Calculated properties

compound & case & method & remark & energy relative to the rock-salt phase [meV per formula unit] \\
\hline
wurtzite MgO with 4 Be for Mg in 16 formula units & lowest arrangement found, stress-free & DFT-LDA & not checked against measurements; the wurtzite cell's phonons weren't tested & -5.1 \\